We ran a collision-limit estimate on r2SCAN-D4//PBE0-D3(BJ) on the gas-phase reaction [ScBr3]2 → 2 ScBr3 (remark: not checked against measurements) and found that its log10 of an upper bound on the high-pressure rate constant in s⁻¹ (200 °C) is -1.8, its log10 of an upper bound on the high-pressure rate constant in s⁻¹ (300 °C) is 1.9 and its log10 of an upper bound on the high-pressure rate constant in s⁻¹ (400 °C) is 4.4. We ran r²SCAN on the nitrogen-on-oxygen substitutional defect in amorphous indium-gallium-zinc oxide (In:Ga:Zn molar ratio of 3:1:2) (O site with original O–In bond lengths of 2.10, 2.18, 2.21 and 2.27 Å, EF at the CBM, referenced to ½N2 and ½O2) (remark: a learned potential made the glass; not checked against measurements, and a related check on crystals missed; one site in one model; includes a lasting rearrangement of the glass) and found that its formation energy (charge +1) is 5.30 eV. When a C atom (bonded to H and 2 C, and to Ir of the surface; C-C 1.43 to 1.48 Å, C-surface Ir 2.28 Å) of intact adsorbed CpH on bare Ir(111) (coverage 0.98 per nm²) is calculated with r2SCAN ΔSCF on r2SCAN+rVV10 geometries (remark: not checked against measurements), the core-level C 1s binding-energy shift (relative to C bonded to H and 2 C in gaseous CpH, 1.35 and 1.46 Å from its heavy neighbours, after adding the adsorbate-free surface's work function) is -0.62 eV, the initial-state part of the C 1s shift (relative to C bonded to H and 2 C in gaseous CpH, 1.35 and 1.46 Å from its heavy neighbours, after adding the adsorbate-free surface's work function) is 2.56 eV and the final-state (screening) part of the C 1s shift (relative to C bonded to H and 2 C in gaseous CpH, 1.35 and 1.46 Å from its heavy neighbours, after adding the adsorbate-free surface's work function) is -3.18 eV. When bis(tert-butylimido)bis(dimethylamido)molybdenum adsorbed on a full inhibitor layer of bis(dimethylamino)dimethylsilane (bound by SiMe2(NMe2)2 + H* → SiC4H12N* + C2H7N; 2.1 per nm²), less one molecule per cell, on amorphous SiO2 with 4.1 OH/nm² (1.45 nm² surface unit cell, gas-phase pressure of 10 Pa) is calculated with transition-state theory on rev-vdW-DF2//r2SCAN+rVV10 (remark: not checked against measurements; one patch of a glass that a learned potential made; the reference layer relaxed to a lower form; the slab has a lower form; with estimated vibrations), the log10 of the equilibrium fractional coverage by the intact molecule, ignoring reactions (250 °C) is -8.8.